DFT results

r2SCAN run on Hf4SiC2As in P-6m2, no. 187 finished: As NQCC (absolute value) = 16.5 MHz, highest As NQR frequency = 8.26 MHz
r2SCAN run on CoV3S6 in P6322, no. 182 finished: S NQCC (absolute value) = 5.49 MHz, highest S NQR frequency = 3.03 MHz
r2SCAN run on HfCoNi2 in P4/mmm finished: Co NQCC (absolute value) = 7.24 MHz, highest Co NQR frequency = 1.55 MHz, EFG Vzz (Ni) = 1.53 ×10²¹ V/m², Ni-site field-gradient asymmetry parameter = 0.80, Ni NQCC (absolute value) = 6.01 MHz, highest Ni NQR frequency = 3.31 MHz
r2SCAN run on CsRb2AgF6 in P21/c finished: Rb NQCC (absolute value) = 11.0 MHz, highest Rb NQR frequency = 6.09 MHz, EFG Vzz (Ag) = 0.80 ×10²¹ V/m², Ag-site field-gradient asymmetry parameter = 0.21